DFT results

At the HISS level, O4 Ta1 V1 (F222, orthorhombic) (remark: not the ground state) shows a largest spin moment on one atom of 1.642 μB.
According to PBEsol, Ba2 Co1 Ge1 (Cm, monoclinic) (remark: doubtful) has a largest spin moment on one atom of 0.383 μB.
At the PBEsol+SOC level, Sr2CoZnO2Se2 (P3m1) (remark: not the ground state) shows a largest spin moment on one atom of 2.315 μB and a largest orbital moment on one atom, in size of 0.154 μB.
According to rVV10, Cl4 Mo1 O1 Tl1 (C2, monoclinic) ((100)-plane biaxial strain: +1.5%) has a largest spin moment on one atom of 0.455 μB, an energy relative to the unstrained cell of 1.366 meV/atom and a mean in-plane stress, positive in tension of 0.586 GPa.